{"compound": "monoclinic HfO2", "space_group": "P21/c", "system": "interstitial H next to interstitial H, net spin 1 μB at charge +1 and 0 μB at charge 0, in a metastable form at charge 0", "method": "DD-r²SCAN", "remark": "one charge is never the lowest (negative U); a lower electronic state was found; such values missed their lab check", "energy released on relaxing charge state +1 from the equilibrium geometry of charge state 0 to its own [eV]": 0.82, "Huang–Rhys factor S for relaxation in charge state +1 from the geometry of charge state 0": 22, "effective harmonic phonon energy of the q = +1 potential energy curve in the +1/0 configuration coordinate diagram [meV]": 28, "energy released on relaxing charge state 0 from the equilibrium geometry of charge state +1 to its own [eV]": 0.59, "Huang–Rhys factor S for relaxation in charge state 0 from the geometry of charge state +1": 15, "effective harmonic phonon energy of the q = 0 potential energy curve in the +1/0 configuration coordinate diagram [meV]": 27}
{"compound": "beta-silicon nitride", "system": "H interstitial, net spin 0 μB at charge +1 and 1 μB at charge 0, in a metastable form at charge +1", "method": "HISS", "remark": "a lower electronic state was found; one charge is never the lowest (negative U); such values missed their lab check", "energy released on relaxing charge state +1 from the equilibrium geometry of charge state 0 to its own [eV]": 4.81}
{"compound": "4H-silicon carbide", "system": "Pt interstitial, net spin 0 μB at charge 0 and 1 μB at charge -1", "method": "r²SCAN", "remark": "from an extrapolated curve; such values missed their lab check", "energy released on relaxing charge state -1 from the equilibrium geometry of charge state 0 to its own [eV]": 0.63, "Huang–Rhys factor S for relaxation in charge state -1 from the geometry of charge state 0": 20}
{"compound": "diamond cubic silicon", "space_group": "Fd-3m", "system": "H interstitial complexed with a substitutional Ag dopant, net spin 1 μB at charge -1 and 0 μB at charge -2", "method": "HSE06", "remark": "one charge would lose its carrier to a band; this level is far from its measurements; such values missed their lab check", "energy released on relaxing charge state -1 from the equilibrium geometry of charge state -2 to its own [eV]": 0.11, "Huang–Rhys factor S for relaxation in charge state -1 from the geometry of charge state -2": 5.7, "effective harmonic phonon energy of the q = -1 potential energy curve in the -1/-2 configuration coordinate diagram [meV]": 20, "energy released on relaxing charge state -2 from the equilibrium geometry of charge state -1 to its own [eV]": 0.11, "Huang–Rhys factor S for relaxation in charge state -2 from the geometry of charge state -1": 5.5, "effective harmonic phonon energy of the q = -2 potential energy curve in the -1/-2 configuration coordinate diagram [meV]": 20}
{"compound": "alpha-quartz silicon dioxide", "space_group": "P3221", "system": "N interstitial, net spin 0 μB at charge -1 and 1 μB at charge -2, in a metastable form at charge -1", "method": "HISS", "remark": "a lower electronic state was found; one charge is never the lowest (negative U); from an extrapolated curve; such values missed their lab check", "energy released on relaxing charge state -2 from the equilibrium geometry of charge state -1 to its own [eV]": 5.96}